| Crystal | System | Method | Remark | Interaction energy (0.4 Å apart) [eV] | Interaction energy (0.45 Å apart) [eV] | Interaction energy (0.5 Å apart) [eV] | Interaction energy (0.6 Å apart) [eV] | Interaction energy (0.7 Å apart) [eV] | Interaction energy (0.8 Å apart) [eV] |
|---|---|---|---|---|---|---|---|---|---|
| isolated neutral Tc–Tl diatomic system | lowest electronic state found, relative to the separated-atom limit | scalar-relativistic r²SCAN | not checked against measurements | 7902.1 | 5511.0 | 3946.8 | 2176.8 | 1265.4 | 748.1 |